First-principles data

| Compound | Space group | System | Theory | ¹⁷O nuclear quadrupole coupling e²Qq/h [MHz] | Local spin population from Voronoi analysis [electrons] |
|---|---|---|---|---|---|
| monoclinic hafnium oxide | P21/c, No. 14 | O_i-W_Hf complex, charge -1, spin 1/2, about C1 symmetry, nucleus: O with 3 Hf at 2.17 to 2.27 Å and 1 W at 2.25 Å, 2.25 Å from the atom with the most spin | r²SCAN on HSE06 geometries | -2.06 | 0.024 |